First-principles data

According to r2SCAN+rVV10, CdI2-type MgI2 (P-3m1, No. 164) has a nearest neighbours (Mg–I) of 2.92 Å.

At the r2SCAN level, Al2CO (Pna21, No. 33) shows a nearest neighbours (Al–C) of 1.90 Å and a nearest neighbours (Al–O) of 1.93 Å.